DFT results

## NaGeB3 in Cm
r²SCAN results
total magnetic moment per atom: 0.0 μB per atom

## K-Au-Sn compound K5AuSn4 in I-4
r²SCAN results
total magnetic moment per atom: 0.0 μB per atom

## stannite Cu2MgSnS4
r²SCAN results
total magnetic moment per atom: 0.0 μB per atom

## Hf3Ir2Pt7 in P4/mmm
r²SCAN results
total magnetic moment per atom: 0.0 μB per atom

## Ti2MnRh5B2 (titanium manganese rhodium boride) in P4/mbm
GGA-PBEsol results
total magnetic moment per atom: 0.0 μB per atom

## Zr5Al3C (zirconium aluminum carbide) in P63/mcm
r²SCAN results
total magnetic moment per atom: 0.0 μB per atom

## BaCuSe2 (barium copper selenide) in P4/nmm
r²SCAN results
total magnetic moment per atom: 0.0 μB per atom

## CsRbSe (cesium rubidium selenide) in P4/nmm
GGA-PBE results
total magnetic moment per atom: 0.0 μB per atom

## Y3Bi5Se5S7 in Pm
r2SCAN+rVV10 results
total magnetic moment per atom: 0.0 μB per atom

## Gd2W3O12 in C2/c
r2SCAN+U results
remark: the magnetic order is undecided
total magnetic moment per atom: 0.8 μB per atom

## TaNbO3F4 in P21
r2SCAN+rVV10 results
total magnetic moment per atom: 0.0 μB per atom

## Mn-Rh-Zn compound MnRhZn2 in Fm-3m
r²SCAN results
total magnetic moment per atom: 0.0 μB per atom